DFT results

1. GeNiZr half-Heusler, -1.5% biaxial strain in the (001) plane: PET-OMat-S (machine-learned potential) E_strain 6.978 meV atom⁻¹, average in-plane stress (tensile positive) -4.478 GPa
2. AlIn₂N₄Sc (space group R3m), +1% biaxial strain in the (0001) plane: PBEsol E_strain 2.939 meV atom⁻¹, average in-plane stress (tensile positive) 4.460 GPa